First-principles data

- Rh [Fm-3m, No. 225], in tension along [111], other stresses relaxed: DFT (PBEsol) (remark: not checked against measurements; in r2SCAN an instability sets in before the peak) engineering strain at the peak of the tensile stress–strain curve 20 %
- the aqueous cleavage of the Si-Si bond of SiH(SiH3)2-SiH3 (a cluster model of silicon) by HF with H3O⁺, 3 further explicit waters, etchant at 1 mol/L, its parts already together, associative path: ωB97M-V/SMD//B3LYP-D4 (remark: this method missed its lab check; the change with temperature is unreliable) Gibbs free energy of activation ΔG‡ at 80 °C for the greatest climb from the reactants or any previously reached minimum 155.2 kJ mol⁻¹, base-10 logarithm of the per-bond Eyring rate in s⁻¹ at 80 °C and a pre-associated etchant concentration of 1 mol L⁻¹ -10.1
- aqueous conversion of [Mn(NH3)4(H2O)2]²⁺ (octahedral, sextet) to [Mn(NH3)4(H2O)]²⁺ (trigonal bipyramidal, sextet), balanced by liquid water: r2SCAN-D4/SMD//B3LYP-D4 with no outer waters (remark: not checked against measurements) standard Gibbs energy change at 25 °C 2.7 kJ mol⁻¹
- 4H-SiC [P63mc, No. 186], P_C–H_i pair, 4H polytype, charge 0, on the C site with 4 Si at 1.89 Å, atom: P with 4 Si at 2.14 to 2.23 Å, part of the defect: HSE06 ΔSCF on r2SCAN geometries (remark: such values missed their lab check, which had only other elements) P 2p core-level shift with respect to P_Si in the +1 charge state -3.82 eV
- wurtzite AlN [P63mc], C on N's site next to O on N's site, in its lowest form at each charge: HSE06 hybrid DFT (remark: the pair may not be bound; not checked against measurements) V_rel (q = +2, E_F = VBM) 4.3 Å^3, ΔV_rel (q = +2, E_F = E_C) 18.2 Å^3, biaxial strain coefficient of the formation energy ((001) plane, tensile strain positive) in charge state +2, Fermi energy at the valence-band maximum 74 meV/%, strain derivative of the defect formation energy for uniaxial stress along [100] (tensile strain positive), charge state +2, E_F at the VBM, minimum over defect orientations 2 meV/%, max ∂E_form/∂ε for [100] uniaxial stress, tension positive, maximum taken over orientations, charge state q = +2, ε_F = VBM 65 meV/%
- the reaction Rh(CH2CHCH)(CO)2* → Rh(CO)2* + CH2CHCH* on Al/Rh-terminated RhAl(110): harmonic transition-state theory on r2SCAN+rVV10//rev-vdW-DF2 (remark: the same calculation in rev-vdW-DF2 missed its lab check on barriers; the saddle has no imaginary mode on a rigid slab) log₁₀ of the forward rate constant k_f (s⁻¹) at 200 °C 8.9, log₁₀ of the forward rate constant k_f (s⁻¹) at 300 °C 9.5, log₁₀ of the forward rate constant k_f (s⁻¹) at 400 °C 10.0, base-10 logarithm of the per-site reverse rate constant in s⁻¹ at 300 °C and unit coverages 10.0
- HfO2(001) thin-film capacitor (polar Pca21 phase, SrO-terminated SrVO3(001) electrodes, short-circuited), 8 cation planes thick, cubic perovskite SrVO3 strained to fit the film, abrupt single-domain model, polarization counted from cubic fluorite, at the interface that the polarization points toward: r2SCAN+rVV10 (remark: not checked against measurements; the electrode is strained by up to 7.2%) surface density of contacts between the film's Hf and the electrode's Sr 30.6 per nm², minimum d(Hf–Sr) across the interface (film Hf, electrode Sr) 3.55 Å, avg. contact length, film Hf to electrode Sr 3.66 Å
- SiMe2(NMe2)2 adsorbed on bare α-Al2O3(0001), coverage 0.73 per nm², intact: HSE06-D3//r2SCAN+rVV10 (remark: not checked against measurements; at best metastable, as a reacted form is lower in r2SCAN+rVV10) electronic adsorption energy ΔE_ads, exothermic negative -2.74 eV